reaction Al(N(CH3)2)3* → Al(N(CH3)2)2* + N(CH3)2* on Al-terminated RuAl(100) precovered with 1.9 tmm per nm², 1.61 nm² cell, tmm: trimethylenemethane
functional: harmonic transition-state theory on RPBE//rev-vdW-DF2
remark: may be too fast, as any rise to the separated fragments isn't counted; the reactant is unbound in this method, so this means little
log₁₀ of the forward rate constant kf (s⁻¹) at 200 °C: 6.5
log₁₀ of the forward rate constant kf (s⁻¹) at 300 °C: 7.6
log₁₀ of the forward rate constant kf (s⁻¹) at 400 °C: 8.4

fragmentation of surface-bound SiI3N(CH3)2 into surface-bound N(CH3)2 and SiI3 on the silicon-terminated (10-11) face of MoSi2 in its hexagonal form
functional: harmonic transition-state theory on rev-vdW-DF2
remark: this method missed its lab check on barriers
log₁₀ of the forward rate constant kf (s⁻¹) at 200 °C: -0.2
log₁₀ of the forward rate constant kf (s⁻¹) at 300 °C: 2.0
log₁₀ of the forward rate constant kf (s⁻¹) at 400 °C: 3.6
log10 of the reactive sticking coefficient at 300 °C: -9.4